an uncharged 180° domain wall in an NbOI2-type monolayer of NbOBr2, at +2% strain along the metal-oxygen chain axis with the other axis held, started within a pair of chains, two walls per 4 cells | DFT (PBEsol) (remark: not checked against measurements; the wall may be at a saddle, and functionals differ widely) | wall energy (negative if stripes are preferred): 1.59 meV/Å | wall width (from the steepest gradient between rows): 3.0 Å | peak polar displacement between the walls as a share of the uniform layer's: 1